With DFT-r2SCAN, we obtain for V2Pt3Zn (P4/mmm) (-1.5% uniaxial strain along [001]) a density of states within about 0.2 eV of the Fermi energy of 0.580 states/eV per atom, an elastic strain energy of 2.508 meV atom⁻¹ and a uniaxial stress (+ tensile, − compressive) of -3.755 GPa.
Calculations on InAl3As4 (P-43m) (uniaxially strained by +0.8% along [001]) with MGGAC yield a calculated smallest direct gap of 2.302 eV.